{"formula": "RuIrSi4", "sg": "R-3m", "case": "-0.5% biaxial strain in the (0001) plane", "xc": "PET-MAD-S 1.6 (machine-learned potential)", "remark": "doubtful: it relaxed to a cell whose proportions differ from the given one's by over 8%", "volume per atom [Å³/atom]": 15.1}
{"formula": "PbZn2PBi", "sg": "P4mm", "xc": "PET-OMAD-S (machine-learned potential)", "remark": "without LO-TO splitting", "highest phonon wavenumber at q = 0 (without LO–TO splitting) [cm⁻¹]": 232}